Computed values

- Hf3ZrC3P (Pmmm): rSCAN electronic density of states near the Fermi level (within about 0.2 eV) 0.195 states/eV per atom
- AlNbN2 (R-3m): LDA (VWN) electronic density of states near the Fermi level (within about 0.2 eV) 0.226 states/eV per atom, average vF 4.596 10⁵ m/s
- CaF2-type NiSi2: PBEsol electronic density of states near the Fermi level (within about 0.2 eV) 0.298 states/eV per atom, average vF 6.584 10⁵ m/s
- TaRu2Ag (Fm-3m): PBE electronic density of states near the Fermi level (within about 0.2 eV) 1.351 states/eV per atom, average vF 2.884 10⁵ m/s
- MoReS2Se2 (P-6m2), -1% biaxial strain in the (0001) plane: LDA electronic density of states near the Fermi level (within about 0.2 eV) 0.406 states/eV per atom
- Ti2AlN MAX phase: BLYP electronic density of states near the Fermi level (within about 0.2 eV) 0.476 states/eV per atom
- Hf3Cu4Ge2 (P-62m): PBE electronic density of states near the Fermi level (within about 0.2 eV) 0.324 states/eV per atom
- TiMoS3Te (P3m1): PBEsol electronic density of states near the Fermi level (within about 0.2 eV) 0.626 states/eV per atom, spin polarization P close to the Fermi level 32.74 %, maximum local spin moment 0.300 μ_B
- CuAuO2 (R-3m): LDA electronic density of states near the Fermi level (within about 0.2 eV) 0.479 states/eV per atom, average vF 3.339 10⁵ m/s
- Zr2MoN3 (P-3m1), +1% biaxial strain in the (0001) plane: PBEsol electronic density of states near the Fermi level (within about 0.2 eV) 0.537 states/eV per atom, strain energy per atom 2.188 meV/atom, mean in-plane stress σ∥ (positive = tensile) 3.091 GPa
- Si5CGe4 (R3m), +2% strain applied along the [0001] axis: PBEsol electronic density of states near the Fermi level (within about 0.2 eV) 0.106 states/eV per atom, strain energy per atom 4.498 meV/atom, uniaxial stress (+ tensile, − compressive) 3.771 GPa
- Fe2PtPd3Ni2 (Pmm2), ε_biax = +1.6% in the (001) plane: PBEsol electronic density of states near the Fermi level (within about 0.2 eV) 0.871 states/eV per atom, spin polarization P close to the Fermi level -58.24 %, maximum local spin moment 3.147 μ_B, strain energy per atom 4.946 meV/atom, mean in-plane stress σ∥ (positive = tensile) 3.755 GPa
- diamond cubic Sn: revPBE+D3(BJ) (remark: doubtful) electronic density of states near the Fermi level (within about 0.2 eV) 0.049 states/eV per atom
- RuNiCu2 (P4/mmm): WC electronic density of states near the Fermi level (within about 0.2 eV) 1.361 states/eV per atom, average vF 2.145 10⁵ m/s, spin polarization P close to the Fermi level -47.15 %, maximum local spin moment 0.717 μ_B
- HfTaC (P3m1): PBEsol electronic density of states near the Fermi level (within about 0.2 eV) 0.959 states/eV per atom, average vF 2.938 10⁵ m/s
- Co2Ag2AlAs (P3m1), +4.5% uniaxial strain along [0001]: optB86b-vdW electronic density of states near the Fermi level (within about 0.2 eV) 0.669 states/eV per atom, maximum local spin moment 0.000 μ_B, strain energy per atom 5.300 meV/atom, uniaxial stress (+ tensile, − compressive) 2.552 GPa